Simulation summary

With PET-MAD-S 1.6 (machine-learned potential), we obtain for trigonal Hg4S2SeTe in No. 156 a lowest zone-center optical phonon frequency (negative if imaginary) of 12.75 cm⁻¹. Calculations on tetragonal Sr2FeIr4Ge3 in No. 115 (-1.5% strain applied along the [110] axis) with PBEsol+DMFT yield a computed bandgap energy of 0.0 eV. Calculations on hexagonal CrAs2 in No. 187 with DFT-LDA yield a K0 of 118 GPa. With HSE06 hybrid DFT, we obtain for orthorhombic SiO2 in No. 40 (at a pressure of 8 GPa) a computed bandgap energy of 8.2 eV. Experimentally, SiO2 (phase not stated) at ambient pressure has a band gap of 9.0 eV (300 K). Calculations on tetragonal Pt3Ni4Cu in No. 139 with PET-OMat-S (machine-learned potential) yield a Hill-averaged shear modulus GH of 79.60 GPa, an E_VRH of 211.0 GPa, an elastic modulus C11 of 283.5 GPa, an elastic modulus C12 of 164.0 GPa, an elastic modulus C13 of 167.7 GPa and an elastic modulus C33 of 248.4 GPa. Calculations on Pd2PtCo5 in Cmmm with PET-OMat-S (machine-learned potential) yield a lowest zone-center optical phonon frequency (negative if imaginary) of 86.35 cm⁻¹. With r²SCAN+D3(BJ), we obtain for cubic Xe in No. 225 a Hill-averaged shear modulus GH of 1.85 GPa, an E_VRH of 4.60 GPa, an elastic modulus C11 of 4.43 GPa, an elastic modulus C12 of 2.23 GPa and an elastic modulus C44 of 2.63 GPa. With r2SCAN meta-GGA, we obtain for TaNi2Mo8 in C2/m a DOS near EF (about ±0.4 eV) of 0.930 states/eV per atom. With rVV10, we obtain for monoclinic Hf2TaTe6 in No. 12 (remark: without LO-TO splitting) a highest Γ-point phonon frequency of 179 cm⁻¹. Calculations on orthorhombic Si2CN4 in No. 41 (+1% strain applied along the [010] axis) with WC (remark: doubtful) yield a harmonic mean of the directional hole effective masses of 2.198 mₑ. With BEEF-vdW, we obtain for orthorhombic CuGeP2 in No. 25 a DOS near EF (about ±0.4 eV) of 0.332 states/eV per atom. Calculations on cubic MnRhPdGa in No. 216 with r2SCAN meta-GGA yield an a-axis lattice constant of 6.095 angstrom, a mass density of 9.800 g/cm3 and a mean NN distance of 2.639 angstrom.